With ωB97M-V//r2SCAN+rVV10, we obtain for HCl adsorbed on fluorinated anatase TiO2(101), with 5.2 terminal F and 5.2 bridging F per nm² (coverage 0.86 per nm², intact) (remark: not checked against measurements) an adsorbate binding energy E_b (more negative = stronger binding) of -0.20 eV.